1. low-density non-crystalline InGaZnO4 (mass density 4.75 g/cm³), Ga atom (neighbours O at 1.88, 1.90 and 1.92 Å; nearest metal Ga at 2.81 Å; 1.78 Å from the defect) with the most spin in its sphere at an O vacancy holding two H (charge +1; as H2; the missing O was bonded to 1 Ga and 2 Zn; nearest metals Ga at 1.8 Å, Zn at 2.6 Å, Zn at 2.8 Å, In at 3.1 Å and Ga at 3.7 Å): r²SCAN (remark: not checked against measurements; a learned potential made the glass; the structure isn't a minimum in HSE06; this method's Ga and In couplings were 30 to 70% too small in two measured radicals; the isotropic part lacks core polarization; this form is never the stable one in HSE06) isotropic ⁶⁹Ga hyperfine coupling 2963 MHz, principal ⁶⁹Ga hyperfine value (smallest in size) 2889 MHz, principal ⁶⁹Ga hyperfine value (middle in size) 2891 MHz, principal ⁶⁹Ga hyperfine value (largest in size) 3109 MHz
2. amorphous Ga2O3 (a-Ga2O3), Ga atom (neighbours O at 1.89, 1.90, 1.93, 1.96 and 1.99 Å; nearest metal Ga at 2.94 Å; 4.72 Å from the defect) at an O vacancy (charge +1; the missing O was bonded to 3 Ga; nearest metals Ga at 1.7 Å, Ga at 1.9 Å, Ga at 2.5 Å, Ga at 3.0 Å and Ga at 3.5 Å): LAK on r2SCAN geometries (remark: not checked against measurements; a learned potential made the glass; the isotropic part lacks core polarization; this form is never the stable one in HSE06) isotropic ⁶⁹Ga hyperfine coupling 57.1 MHz, principal ⁶⁹Ga hyperfine value (smallest in size) 53.5 MHz, principal ⁶⁹Ga hyperfine value (middle in size) 54.0 MHz, principal ⁶⁹Ga hyperfine value (largest in size) 63.9 MHz